Relaxed structures from a DFT study of P on Sb's site at the Ga core of the 30° Shockley partial in GaSb (F-43m)

They can include metastable forms and reference structures, such as a clean host or a free molecule. Learned potentials proposed many of the starting structures, and made any amorphous part.

The defect in the dipole's cell (Ga288PSb287, charge -2), relaxed in r2SCAN:
576
Lattice="23.1983 -21.2788 1.0439 21.9976 21.2788 -0.9209 0 0 17.3492" pbc="T T T"
Sb 13.52 10.184 -0.392
Ga 31.094 11.021 -0.286
Sb 18.61 6.636 -0.192
Ga 21.12 7.511 -0.158
Ga 28.672 7.502 -0.199
Sb 28.6 10.15 -0.218
Sb 21.091 10.167 -0.172
Ga 23.597 11.045 -0.166
Ga 16.044 11.06 -0.245
Sb 16.073 13.726 -0.219
Ga 26.096 14.585 -0.162
Sb 23.718 3.084 -0.071
Ga 18.676 3.981 -0.112
Ga 26.21 3.971 -0.102
Sb 26.166 6.623 -0.149
Sb 23.597 13.701 -0.131
Ga 18.596 14.6 -0.142
Sb 26.124 17.24 -0.082
Sb 18.66 17.258 -0.052
Ga 21.181 18.154 -0.024
Sb 21.346 -0.452 0.078
Ga 16.462 0.447 0.072
Ga 23.835 0.431 0.054
Sb 14.02 -0.489 0.172
Ga 14.041 -3.149 0.32
Ga 29.068 -3.094 0.256
Sb 34.228 -3.867 0.426
Ga 11.612 -6.829 0.507
Ga 34.212 -6.554 0.531
Sb 11.629 -4.217 0.516
Sb 9.092 -7.617 0.655
Ga 6.612 -3.137 0.774
Ga 36.765 -3.015 0.937
Sb 6.649 -0.462 0.933
Ga 4.213 0.475 1.04
Sb 44.593 -0.459 1.176
Ga 42.118 0.448 1.242
Sb 4.558 3.115 1.28
Ga 7.114 3.981 1.347
Sb 36.919 -0.359 1.406
Sb 7.179 6.645 1.462
Ga 37.306 4.069 1.618
Sb 37.292 6.702 1.698
Ga 9.718 7.503 1.681
Sb 12.367 3.038 1.839
Ga 12.257 11.104 1.75
Sb 34.808 3.29 1.854
Sb 14.813 6.634 1.866
Sb 17.314 10.178 1.936
Sb 32.364 10.151 1.865
Sb 10.367 -0.674 2.015
Ga 14.867 3.972 1.971
Ga 29.951 3.982 2.007
Sb 22.382 6.623 2.019
Sb 29.941 6.633 1.972
Ga 17.33 7.517 1.962
Ga 24.883 7.502 2.007
Ga 32.462 7.496 1.982
Sb 24.847 10.156 1.998
Ga 27.345 11.034 1.958
Ga 19.829 11.054 1.995
Sb 19.843 13.713 2.029
Sb 27.336 13.684 1.986
Ga 22.353 14.596 2.049
Sb 32.525 -0.418 2.118
Sb 19.949 3.089 2.079
Sb 27.47 3.088 2.068
Ga 22.448 3.969 2.086
Sb 22.404 17.253 2.137
Ga 24.91 18.15 2.114
Sb 25.138 -0.455 2.211
Ga 20.1 0.44 2.249
Ga 27.63 0.436 2.165
Ga 22.757 -17.268 2.334
Sb 17.614 -0.453 2.3
Ga 12.739 0.438 2.289
Sb 20.254 -18.166 2.373
Sb 22.824 -14.613 2.42
Ga 25.338 -13.728 2.428
Ga 22.831 -6.644 2.436
Sb 22.773 -3.991 2.369
Ga 17.755 -3.106 2.403
Ga 25.276 -3.107 2.371
Ga 17.802 -13.709 2.513
Sb 17.844 -11.064 2.521
Sb 25.368 -11.07 2.46
Ga 20.345 -10.181 2.469
Ga 27.885 -10.187 2.507
Sb 20.327 -7.529 2.456
Sb 27.881 -7.526 2.483
Ga 15.316 -6.667 2.545
Sb 15.276 -4.015 2.496
Sb 30.358 -3.969 2.467
Ga 32.865 -3.037 2.526
Ga 30.396 -6.631 2.566
Ga 10.34 -3.261 2.623
Sb 32.944 -11.095 2.671
Ga 12.848 -10.218 2.666
Sb 12.836 -7.58 2.7
Sb 35.48 -7.493 2.734
Ga 34.793 0.761 2.657
Ga 7.831 -6.721 2.826
Sb 7.847 -4.079 2.888
Ga 38.009 -6.639 2.981
Ga 8.104 0.453 2.993
Sb 38.063 -3.974 3.075
Ga 40.612 -3.121 3.171
Sb 3.048 -0.462 3.215
Ga 0.574 0.453 3.28
Sb 40.881 -0.465 3.395
Ga 38.416 0.408 3.5
Sb 8.424 3.07 3.502
Sb 38.529 3.096 3.728
Ga 10.994 3.88 3.935
Sb 10.994 6.573 3.881
Ga 35.899 7.495 3.865
Sb 13.52 10.183 3.946
Ga 33.629 4.377 3.987
P 33.593 6.764 3.974
Ga 13.513 7.503 4.009
Ga 31.101 11.055 4.025
Sb 18.603 6.63 4.148
Ga 28.637 7.509 4.115
Sb 28.607 10.162 4.11
Ga 16.04 11.067 4.093
Sb 16.062 13.736 4.121
Sb 16.156 3.089 4.182
Sb 31.248 3.151 4.152
Ga 18.669 3.972 4.23
Ga 26.206 3.967 4.231
Sb 26.144 6.622 4.172
Ga 21.114 7.508 4.181
Sb 21.09 10.166 4.164
Ga 23.596 11.048 4.17
Sb 23.608 13.706 4.203
Ga 18.585 14.602 4.202
Ga 26.111 14.592 4.172
Ga 31.304 0.454 4.299
Sb 23.717 3.083 4.262
Sb 18.641 17.26 4.298
Sb 26.16 17.251 4.25
Ga 21.159 18.153 4.321
Sb 21.396 -0.459 4.401
Sb 28.831 -0.428 4.386
Ga 16.296 0.445 4.44
Ga 23.881 0.431 4.374
Sb 23.988 -18.164 4.494
Ga 26.511 -17.267 4.504
Ga 21.506 -3.113 4.53
Ga 19.012 -17.271 4.561
Sb 19.07 -14.615 4.639
Sb 26.589 -14.61 4.598
Ga 21.573 -13.724 4.598
Sb 21.597 -11.068 4.631
Ga 24.106 -10.183 4.626
Sb 24.094 -7.526 4.612
Ga 19.063 -6.663 4.627
Ga 26.606 -6.643 4.638
Sb 19.014 -4.007 4.566
Sb 26.555 -3.985 4.561
Ga 29.063 -3.079 4.601
Sb 13.8 -0.483 4.564
Ga 29.117 -13.729 4.666
Sb 29.157 -11.063 4.687
Ga 16.575 -10.223 4.702
Sb 16.568 -7.566 4.695
Ga 14.015 -3.128 4.661
Sb 14.077 -11.136 4.798
Ga 31.684 -10.175 4.815
Sb 31.701 -7.497 4.757
Sb 34.249 -3.87 4.758
Ga 11.549 -6.65 4.854
Ga 34.221 -6.556 4.864
Sb 11.526 -3.982 4.869
Sb 9.076 -7.579 4.979
Ga 6.672 -3.149 5.104
Sb 6.915 -0.484 5.21
Ga 34.883 0.759 5.162
Ga 36.809 -3.057 5.25
Ga 4.416 0.45 5.332
Sb 44.506 -0.458 5.547
Ga 42.027 0.45 5.628
Sb 4.585 3.107 5.608
Sb 37.161 -0.429 5.684
Ga 7.127 3.975 5.669
Sb 7.189 6.641 5.788
Ga 37.342 4.067 5.92
Sb 34.853 3.27 6.044
Sb 37.303 6.7 5.966
Ga 9.724 7.501 6.014
Ga 32.462 7.501 5.998
Ga 12.257 11.104 6.088
Sb 12.327 3.023 6.193
Sb 14.801 6.62 6.209
Sb 29.941 6.641 6.242
Sb 32.361 10.153 6.153
Ga 14.845 3.953 6.318
Ga 29.937 3.99 6.293
Ga 17.321 7.51 6.3
Ga 24.883 7.501 6.341
Sb 17.312 10.173 6.27
Sb 24.846 10.154 6.332
Ga 19.828 11.049 6.331
Ga 27.344 11.029 6.288
Sb 27.33 13.678 6.329
Sb 32.754 -0.358 6.403
Sb 19.955 3.089 6.413
Sb 27.46 3.088 6.405
Ga 22.452 3.969 6.422
Sb 22.383 6.623 6.355
Sb 19.848 13.708 6.361
Ga 22.358 14.595 6.381
Ga 24.92 18.156 6.438
Ga 20.126 0.44 6.545
Ga 27.58 0.436 6.545
Sb 22.414 17.253 6.463
Sb 17.647 -0.458 6.569
Sb 25.102 -0.459 6.575
Sb 20.237 -18.165 6.715
Ga 22.745 -17.267 6.675
Sb 22.769 -3.993 6.711
Ga 17.759 -3.11 6.725
Ga 25.27 -3.11 6.711
Sb 22.817 -14.611 6.758
Ga 17.808 -13.704 6.802
Ga 25.331 -13.72 6.767
Sb 25.369 -11.062 6.796
Ga 20.347 -10.179 6.806
Ga 27.888 -10.179 6.846
Sb 20.325 -7.527 6.798
Sb 27.892 -7.516 6.818
Ga 22.827 -6.646 6.776
Sb 15.281 -4.02 6.813
Sb 30.384 -3.947 6.797
Ga 32.897 -2.998 6.845
Ga 12.578 0.428 6.786
Sb 17.847 -11.06 6.86
Ga 15.324 -6.67 6.867
Ga 30.411 -6.614 6.897
Sb 32.945 -11.097 7.008
Ga 12.845 -10.221 6.959
Sb 12.842 -7.584 6.962
Sb 35.475 -7.494 7.075
Ga 10.308 -3.255 7.147
Ga 7.823 -6.731 7.173
Ga 38.002 -6.638 7.33
Sb 7.822 -4.092 7.263
Sb 38.045 -3.973 7.437
Ga 40.588 -3.112 7.522
Sb 3.104 -0.454 7.474
Ga 7.932 0.476 7.499
Ga 0.627 0.455 7.556
Sb 10.291 -0.666 7.763
Sb 40.761 -0.448 7.79
Ga 38.274 0.488 7.937
Sb 8.386 3.087 7.857
Sb 38.502 3.144 8.085
Sb 10.985 6.578 8.224
Sb 33.622 6.67 8.248
Ga 36.105 7.561 8.185
Ga 10.973 3.889 8.286
Ga 33.644 4.019 8.297
Ga 13.507 7.505 8.348
Sb 13.52 10.184 8.283
Ga 31.093 11.021 8.341
Ga 28.668 7.503 8.431
Sb 28.6 10.15 8.444
Ga 16.043 11.06 8.429
Ga 31.406 0.487 8.545
Sb 16.175 3.085 8.516
Sb 31.177 3.128 8.472
Sb 18.609 6.636 8.484
Sb 26.162 6.623 8.498
Ga 21.119 7.511 8.518
Sb 21.091 10.167 8.503
Ga 23.596 11.045 8.507
Sb 16.073 13.726 8.453
Sb 23.596 13.702 8.543
Ga 18.595 14.6 8.533
Ga 26.096 14.585 8.511
Sb 23.716 3.084 8.602
Ga 18.676 3.981 8.563
Ga 26.208 3.971 8.569
Sb 26.123 17.24 8.592
Sb 18.661 17.258 8.622
Sb 28.916 -0.444 8.683
Ga 16.462 0.447 8.746
Ga 23.834 0.431 8.726
Ga 21.181 18.154 8.651
Sb 23.999 -18.163 8.821
Ga 26.52 -17.268 8.829
Sb 14.02 -0.489 8.846
Sb 21.346 -0.452 8.751
Ga 19.007 -17.267 8.906
Sb 26.594 -14.611 8.926
Ga 21.554 -13.727 8.93
Sb 24.097 -7.529 8.947
Sb 19.006 -3.991 8.906
Sb 26.557 -3.987 8.894
Ga 21.5 -3.104 8.868
Ga 29.068 -3.094 8.93
Sb 19.044 -14.61 8.963
Ga 29.123 -13.739 8.997
Sb 21.596 -11.07 8.967
Sb 29.158 -11.07 9.022
Ga 16.589 -10.187 9.041
Ga 24.105 -10.186 8.964
Sb 16.569 -7.537 9.036
Ga 19.063 -6.644 8.967
Ga 26.609 -6.645 8.972
Ga 14.041 -3.149 8.993
Sb 14.093 -11.068 9.128
Sb 31.695 -7.498 9.095
Sb 34.232 -3.87 9.099
Ga 31.682 -10.177 9.151
Ga 11.613 -6.828 9.179
Ga 34.212 -6.555 9.205
Sb 11.629 -4.216 9.189
Sb 9.092 -7.617 9.3
Ga 6.612 -3.137 9.451
Ga 36.774 -3.035 9.61
Sb 6.648 -0.462 9.61
Ga 4.211 0.475 9.715
Sb 44.593 -0.458 9.85
Ga 42.117 0.448 9.914
Sb 4.556 3.115 9.955
Ga 7.112 3.981 10.023
Sb 36.937 -0.387 10.08
Sb 7.176 6.644 10.138
Ga 37.311 4.058 10.297
Sb 37.348 6.695 10.336
Ga 9.715 7.502 10.357
Ga 32.365 7.562 10.448
Ga 12.256 11.102 10.425
Sb 12.367 3.037 10.515
Sb 34.828 3.221 10.497
Sb 14.814 6.634 10.542
Sb 32.348 10.197 10.502
Ga 14.867 3.972 10.646
Sb 29.895 6.632 10.608
Ga 17.332 7.518 10.639
Sb 17.315 10.179 10.611
Ga 27.348 11.032 10.626
Sb 10.367 -0.675 10.691
Sb 27.469 3.088 10.739
Ga 29.952 3.978 10.672
Sb 22.392 6.624 10.689
Ga 24.898 7.501 10.673
Sb 24.85 10.155 10.669
Ga 19.83 11.054 10.67
Sb 19.844 13.713 10.705
Sb 27.339 13.682 10.657
Ga 22.354 14.595 10.725
Sb 32.519 -0.433 10.793
Ga 27.625 0.434 10.837
Sb 19.951 3.091 10.753
Ga 22.45 3.97 10.76
Sb 22.404 17.253 10.813
Ga 24.91 18.149 10.79
Sb 25.135 -0.456 10.884
Ga 20.102 0.442 10.923
Sb 20.253 -18.166 11.046
Ga 22.755 -17.268 11.007
Sb 22.773 -3.99 11.043
Ga 25.275 -3.108 11.044
Sb 17.616 -0.45 10.974
Ga 12.739 0.437 10.963
Sb 22.815 -14.612 11.087
Ga 25.331 -13.73 11.099
Sb 25.365 -11.072 11.134
Ga 20.349 -10.178 11.141
Sb 20.33 -7.526 11.129
Ga 22.832 -6.643 11.109
Sb 30.354 -3.978 11.141
Ga 17.756 -3.103 11.076
Ga 17.841 -13.709 11.166
Sb 17.851 -11.061 11.194
Ga 27.882 -10.191 11.181
Sb 27.878 -7.53 11.157
Ga 15.317 -6.662 11.218
Ga 30.394 -6.637 11.239
Sb 15.277 -4.011 11.169
Ga 32.863 -3.05 11.199
Sb 32.943 -11.096 11.346
Ga 12.854 -10.221 11.334
Ga 10.341 -3.263 11.297
Ga 34.809 0.707 11.329
Sb 12.838 -7.581 11.372
Sb 35.48 -7.496 11.408
Ga 7.838 -6.737 11.492
Sb 7.85 -4.091 11.558
Ga 38.012 -6.649 11.657
Sb 38.069 -3.988 11.75
Ga 8.103 0.451 11.669
Ga 40.615 -3.124 11.846
Sb 3.047 -0.463 11.89
Ga 0.573 0.453 11.954
Sb 40.889 -0.468 12.07
Ga 38.423 0.397 12.176
Sb 8.424 3.069 12.177
Sb 38.533 3.087 12.406
Ga 36.106 7.56 12.525
Ga 10.993 3.879 12.61
Sb 10.993 6.573 12.556
Sb 13.52 10.183 12.621
Ga 33.625 4.17 12.661
Sb 33.587 6.776 12.653
Ga 13.512 7.502 12.684
Ga 31.098 11.048 12.7
Sb 31.209 3.091 12.826
Sb 18.612 6.631 12.823
Sb 26.152 6.623 12.847
Ga 28.643 7.516 12.787
Sb 21.094 10.166 12.839
Sb 28.603 10.165 12.786
Ga 23.601 11.045 12.845
Ga 16.04 11.066 12.77
Sb 16.062 13.734 12.799
Ga 26.116 14.589 12.847
Sb 16.158 3.09 12.857
Sb 23.721 3.086 12.937
Ga 18.671 3.973 12.905
Ga 26.21 3.968 12.906
Ga 21.127 7.508 12.856
Sb 23.611 13.704 12.878
Ga 18.586 14.6 12.878
Sb 26.162 17.248 12.925
Ga 23.883 0.435 13.049
Ga 31.276 0.41 12.973
Sb 18.641 17.258 12.975
Ga 21.159 18.153 12.996
Sb 21.399 -0.452 13.076
Sb 28.807 -0.456 13.06
Ga 16.297 0.446 13.115
Sb 23.986 -18.163 13.168
Ga 19.014 -17.272 13.237
Ga 26.509 -17.269 13.179
Sb 19.021 -3.994 13.24
Sb 26.545 -3.998 13.235
Ga 21.513 -3.104 13.204
Sb 13.801 -0.483 13.238
Sb 19.076 -14.615 13.315
Sb 26.582 -14.611 13.272
Ga 21.575 -13.727 13.273
Ga 29.112 -13.73 13.34
Sb 21.596 -11.07 13.306
Ga 24.103 -10.187 13.301
Sb 24.089 -7.531 13.286
Ga 26.601 -6.653 13.312
Ga 19.078 -6.645 13.301
Ga 14.015 -3.127 13.336
Ga 29.051 -3.101 13.275
Sb 29.155 -11.065 13.362
Ga 16.605 -10.183 13.376
Sb 16.585 -7.536 13.37
Sb 31.699 -7.5 13.431
Sb 34.25 -3.875 13.434
Sb 14.12 -11.087 13.47
Ga 31.682 -10.178 13.49
Ga 11.551 -6.653 13.528
Ga 34.22 -6.56 13.539
Sb 11.527 -3.985 13.543
Sb 9.079 -7.585 13.654
Ga 6.677 -3.162 13.779
Ga 34.898 0.704 13.844
Ga 36.816 -3.077 13.925
Sb 6.917 -0.493 13.884
Ga 4.418 0.446 14.006
Sb 44.506 -0.458 14.223
Ga 42.028 0.45 14.306
Sb 4.585 3.104 14.282
Ga 7.127 3.975 14.343
Sb 37.184 -0.457 14.362
Sb 7.187 6.641 14.462
Ga 37.339 4.063 14.591
Sb 37.356 6.699 14.671
Ga 9.723 7.501 14.688
Sb 34.872 3.2 14.753
Ga 12.256 11.103 14.763
Sb 12.329 3.022 14.867
Sb 14.803 6.62 14.883
Ga 32.36 7.571 14.884
Sb 17.313 10.173 14.946
Sb 32.346 10.204 14.865
Ga 14.846 3.953 14.992
Ga 29.942 3.982 14.975
Sb 22.395 6.624 15.034
Sb 29.889 6.636 14.952
Ga 17.324 7.51 14.974
Ga 24.901 7.499 15.026
Sb 24.85 10.152 15.011
Ga 19.83 11.049 15.006
Ga 27.347 11.027 14.971
Sb 19.85 13.707 15.036
Sb 27.333 13.676 15.007
Sb 32.745 -0.376 15.073
Sb 19.957 3.091 15.088
Sb 27.461 3.087 15.081
Ga 22.456 3.97 15.098
Ga 22.36 14.594 15.055
Sb 22.415 17.252 15.138
Ga 24.922 18.155 15.112
Sb 17.648 -0.456 15.245
Ga 20.128 0.442 15.22
Ga 27.577 0.433 15.221
Sb 25.1 -0.46 15.251
Sb 20.237 -18.164 15.393
Ga 22.745 -17.267 15.352
Sb 22.811 -14.611 15.44
Ga 25.327 -13.722 15.445
Sb 22.769 -3.992 15.387
Ga 17.76 -3.108 15.401
Ga 25.269 -3.111 15.386
Ga 17.847 -13.706 15.501
Sb 17.853 -11.058 15.536
Sb 25.366 -11.064 15.472
Ga 20.35 -10.177 15.483
Ga 27.885 -10.182 15.521
Sb 20.327 -7.525 15.473
Sb 27.888 -7.52 15.494
Ga 15.324 -6.667 15.543
Ga 22.829 -6.645 15.452
Sb 15.281 -4.017 15.489
Sb 30.378 -3.955 15.472
Ga 32.891 -3.011 15.52
Ga 12.579 0.427 15.461
Ga 12.853 -10.224 15.64
Sb 12.842 -7.586 15.639
Ga 30.408 -6.621 15.573
Sb 32.944 -11.097 15.683
Sb 35.474 -7.495 15.751
Ga 10.309 -3.258 15.822
Ga 7.831 -6.747 15.858
Sb 7.826 -4.104 15.941
Ga 38.001 -6.64 16.01
Sb 38.043 -3.975 16.121
Sb 3.104 -0.455 16.148
Ga 40.587 -3.112 16.198
Ga 0.628 0.455 16.232
Ga 7.933 0.474 16.172
Sb 10.292 -0.668 16.436
Sb 40.763 -0.448 16.468
Sb 8.386 3.086 16.53
Ga 38.276 0.491 16.616
Sb 38.501 3.148 16.759
Sb 10.985 6.578 16.897
Ga 36.103 7.561 16.864
Ga 10.973 3.889 16.959
Ga 33.641 4.022 16.973
Sb 33.622 6.672 17.036
Ga 13.508 7.505 17.021
Ga 31.407 0.484 17.217
Sb 16.176 3.085 17.19
Sb 31.178 3.126 17.155
Sb 28.916 -0.444 17.357
Sb 24 -18.163 17.497
Ga 26.522 -17.269 17.504
Ga 21.5 -3.104 17.544
Ga 19.007 -17.266 17.585
Sb 26.595 -14.611 17.601
Ga 21.557 -13.727 17.621
Sb 21.597 -11.07 17.646
Ga 24.106 -10.185 17.641
Sb 24.097 -7.528 17.624
Ga 19.062 -6.644 17.642
Ga 26.609 -6.645 17.648
Sb 19.006 -3.991 17.581
Sb 26.557 -3.987 17.57
Sb 19.047 -14.609 17.671
Ga 29.124 -13.738 17.672
Sb 29.158 -11.07 17.698
Ga 16.59 -10.188 17.714
Sb 16.568 -7.538 17.711
Sb 14.094 -11.068 17.812
Ga 31.682 -10.176 17.826
Sb 31.694 -7.497 17.771
